Calculated properties

DFT-r2SCAN predicts that a Sn atom occupying a Hf lattice site complexed with a S atom occupying an O lattice site in monoclinic hafnium dioxide (charge +4, at a 3-fold site of O, C1 symmetry, local vibrational mode: the highest of 2, mainly a stretch of O-S) has a fraction of the mode's kinetic energy on one O atom 1.54 Å from the defect S atom of 0.66 and a fraction of the mode's kinetic energy localized on the defect's S atom of 0.30.
DFT-r2SCAN predicts that Al on Zn's site next to Li on Zn's site in wurtzite ZnO (P63mc) (charge 0, Cs symmetry, local vibrational mode: the 8th highest of 10, in a phonon gap) has a fraction of the mode's kinetic energy on one O atom 1.76 Å from the defect Al atom of 0.33, a fraction of the mode's kinetic energy on one O atom 1.94 Å from the defect Li atom of 0.13, a proportion of the vibrational mode's kinetic energy carried by an O neighbour 1.80 Å away from the Al of the defect (greater share of 2 such neighbours) of 0.07, a fraction of the mode's kinetic energy localized on the defect's Li atom of 0.07, a fraction of the mode's kinetic energy on one O atom 1.79 Å from the defect Al atom of 0.05 and a fraction of the mode's kinetic energy localized on the defect's Al atom of 0.04.
DFT-r2SCAN gives Fe on Ga's site next to interstitial Li in wurtzite GaN (P63mc) (charge 0, Cs symmetry, local vibrational mode: the 6th highest of 6, in a phonon gap) a fraction of the mode's kinetic energy localized on the defect's Li atom of 0.74, a fraction of the mode's kinetic energy on one N atom 1.88 Å from the defect Li atom of 0.04, a fraction of the mode's kinetic energy on a Ga atom 2.46 Å from the defect's Li atom of 0.03, a fraction of the mode's kinetic energy on a Ga atom 2.34 Å from the defect's Li atom of 0.02 and a tilt of the defect Li atom's oscillation direction away from the c-axis of 21 degrees.
DFT-r2SCAN predicts that a C atom occupying an O lattice site complexed with an Al atom occupying a Zr lattice site in ordered Hf₀.₅Zr₀.₅O₂ (Pc) (polar orthorhombic phase, Hf and Zr in alternate (001) planes, charge +3, at a 3-fold site of O, C1 symmetry, local vibrational mode: the highest of 3) has a fraction of the mode's kinetic energy localized on the defect's C atom of 0.61, a fraction of the mode's kinetic energy on one O atom 1.29 Å from the defect C atom of 0.28 and a fraction of the mode's kinetic energy on one O atom 1.31 Å from the defect C atom of 0.10.
DFT-r2SCAN predicts that an interstitial F atom complexed with a P atom occupying a Ge lattice site in zinc-blende Si₀.₅Ge₀.₅ (F4̄3m) (an ordered alloy, charge 0, C3v symmetry, local vibrational mode: the 5th highest of 5, 2-fold degenerate, in a phonon gap) has a fraction of the mode's kinetic energy localized on the defect's P atom of 0.20, a fraction of the mode's kinetic energy on a nearby Ge atom (largest contribution among 4 such atoms) of 0.05, a squared amplitude of the normalised mass-weighted eigenvector on a nearby Ge atom (2nd largest value among 4 such atoms) of 0.05, a fraction of the mode's kinetic energy on a nearby Ge atom (3rd largest contribution among 4 such atoms) of 0.05, a fractional contribution of a nearby germanium atom to the kinetic energy of the mode (4th highest of 4 such contributions) of 0.05 and a squared amplitude of the normalized mass-weighted eigenvector on a Si atom 2.34 Å from the defect P, largest of 3 such values of 0.04.
DFT-r2SCAN predicts that the Al vacancy complexed with a N atom occupying an O lattice site in theta-aluminium oxide (charge 0, at a 3-fold site of O, Cs symmetry, local vibrational mode: the only one, mainly a stretch of O-N) has a fraction of the mode's kinetic energy localized on the defect's N atom of 0.54 and a fraction of the mode's kinetic energy on one O atom 1.28 Å from the defect N atom of 0.45.
DFT-r2SCAN predicts that an interstitial H atom complexed with a Zr atom occupying a La lattice site in A-lanthanum(III) oxide (charge 0, C1 but nearly Cs symmetry, local vibrational mode: the 5th highest of 5, mostly of atoms other than the defect's H) (remark: the structure may be metastable in r2SCAN; may lie within the host's longitudinal optical band) has a squared amplitude of the normalised mass-weighted eigenvector on a nearby O atom (2nd largest value among 3 such atoms) of 0.06, a fraction of the mode's kinetic energy on one O atom 2.69 Å from the defect H atom of 0.04 and a fraction of the mode's kinetic energy on a nearby O atom (3rd largest contribution among 3 such atoms) of 0.03.
DFT-r2SCAN gives an interstitial O atom complexed with a Sc atom occupying a Si lattice site in 4H-carborundum (4H polytype, charge 0, Cs symmetry, local vibrational mode: the 2nd highest of 2, mostly of atoms other than the defect's O) (remark: may lie within the host's longitudinal optical band) a fraction of the mode's kinetic energy on a C atom 1.36 Å from the defect's O atom of 0.71, a fraction of the mode's kinetic energy on a nearby Si atom (larger contribution of 2 such atoms) of 0.10 and a normalised kinetic energy distribution (KED) weight of the Si atom contributing less to the mode out of 2 nearby of 0.10.
DFT-r2SCAN gives an interstitial H atom complexed with a Na atom occupying a Ca lattice site in fluorite calcium difluoride (charge 0, C2v symmetry, local vibrational mode: the 2nd highest of 4, a bend or wag of H across its bonds to F and F) a fraction of the mode's kinetic energy localized on the defect's H atom of 0.98 and an angle between ⟨110⟩ and the displacement of the defect H atom of 0 degrees.
DFT-r2SCAN predicts that the Se vacancy complexed with a N atom occupying a Se lattice site in 2H-tungsten(IV) selenide (P6₃/mmc) (2H polytype, at the measured lattice, charge -1, C1 symmetry, local vibrational mode: the 3rd highest of 4) (remark: the ground state's spin is unsure) has a fraction of the mode's kinetic energy localized on the defect's N atom of 0.96 and a tilt of the defect N atom's oscillation direction away from the c-axis of 71 degrees.
DFT-r2SCAN predicts that C on S's site next to W on Mo's site in 2H-MoS2 (P63/mmc) (2H polytype, at the measured lattice, charge 0, Cs symmetry, local vibrational mode: the highest of 3, mainly a stretch of W-C) has a fraction of the mode's kinetic energy localized on the defect's C atom of 0.95, a fraction of the mode's kinetic energy on a W atom 2.02 Å from the defect's C atom of 0.03 and a tilt of the defect C atom's oscillation direction away from the c-axis of 78 degrees.
DFT-r2SCAN predicts that an interstitial H atom complexed with As on the Ga site in gallium(III) arsenide (charge -1, C3v symmetry, local vibrational mode: the 2nd highest of 2, a bend or wag of H across its bond to As, 2-fold degenerate) has a fraction of the mode's kinetic energy localized on the defect's H atom of 0.99.
DFT-r2SCAN gives a Te atom occupying an As lattice site complexed with a C atom occupying an As lattice site in CuAu-I ordered In₀.₅Ga₀.₅As (P4̄m2) (In and Ga in alternate (001) planes (the real alloy is mostly random), charge 0, Cs symmetry, local vibrational mode: the 2nd highest of 3, mainly a stretch of Ga-C) a fraction of the mode's kinetic energy localized on the defect's C atom of 0.94, a fraction of the mode's kinetic energy on a Ga atom 2.05 Å from the defect's C atom of 0.05 and a tilt of the defect C atom's oscillation direction away from the c-axis of 40 degrees.
DFT-r2SCAN predicts that an interstitial H atom complexed with a S atom occupying a P lattice site in indium(III) phosphide (charge 0, C3v symmetry, local vibrational mode: the 4th highest of 4 found about its light atoms, in a phonon gap) (remark: the structure may be metastable in r2SCAN) has a fraction of the mode's kinetic energy localized on the defect's S atom of 0.64, a proportion of the vibrational mode's kinetic energy carried by an In neighbour 2.58 Å away from the S of the defect (greater share of 2 such neighbours) of 0.09, a proportion of the vibrational mode's kinetic energy carried by an In neighbour 2.58 Å away from the S of the defect (lesser share of 2 such neighbours) of 0.09, a fraction of the mode's kinetic energy on one In atom 2.59 Å from the defect S atom of 0.09 and an angle between ⟨111⟩ and the displacement of the defect S atom of 1 degrees.
DFT-r2SCAN predicts that an interstitial H atom complexed with a Ti atom occupying a Ga lattice site in monoclinic gallia (charge +1, at a 6-fold site of Ga, C1 symmetry, local vibrational mode: the highest of 2, mainly a stretch of O-H) has a fraction of the mode's kinetic energy localized on the defect's H atom of 0.94 and a fraction of the mode's kinetic energy on one O atom 0.98 Å from the defect H atom of 0.06.
DFT-r2SCAN predicts that a native O interstitial complexed with an interstitial H atom in bixbyite yttrium(III) oxide (charge -1, C1 symmetry, local vibrational mode: the 3rd highest of 5, a bend or wag of H across its bond to O) has a fraction of the mode's kinetic energy localized on the defect's H atom of 0.79, a fraction of the mode's kinetic energy localized on the defect's O atom of 0.09, a fraction of the mode's kinetic energy on one O atom 2.44 Å from the defect O atom of 0.06 and an angle between ⟨111⟩ and the displacement of the defect H atom of 10 degrees.